Computed values

| Crystal | System | Theory | Remark | Result |
|---|---|---|---|---|
| pristine Ru(0001) | surface Ru atom (bonded to H and 9 Ru; level with the adsorbate-free surface's top heavy atom) beside intact adsorbed W(NtBu)2(NMe2)2, areal coverage of 0.63 per square nanometer | r²SCAN ΔSCF on r²SCAN+rVV10 geometries | its lab check passed, but had no case like this; partly dissociated, with a bond stretched by over 18%; at best metastable, as a reacted form is lower | core-level Ru 3d5/2 binding energy (from the Fermi level, calibrated to one measured line) 279.64 eV; core-level Ru 3d5/2 binding-energy shift (relative to the substrate's own line) -0.36 eV; initial-state part of the Ru 3d5/2 shift (relative to the substrate's own line) -0.29 eV; final-state (screening) part of the Ru 3d5/2 shift (relative to the substrate's own line) -0.07 eV |
| hydroxylated α-Al2O3(0001), with 15.3 bridging OH per nm² | Ru atom (in a molecule with no bond to the surface; bonded to 7 C) of intact adsorbed tricarbonyl(2,3-dimethylbutadiene)ruthenium, coverage 0.73 per nm² | PBEsol ΔSCF on r²SCAN+rVV10 geometries | its lab check passed, but had no case like this; its calibration, in a metal, may not carry over; less sure for a transition metal in a compound | core-level Ru 3d5/2 binding energy (from the vacuum level of the adsorbate-free surface, calibrated to one measured line) 285.92 eV |